First-principles data

* ordered KTe<sub>0.5</sub>Se<sub>0.5</sub> (#62): HSE06+D3 average volume per atom 31.8 Å3/atom
* AgHgCdInS4 (I-4): r²SCAN+rVV10 average volume per atom 24.8 Å3/atom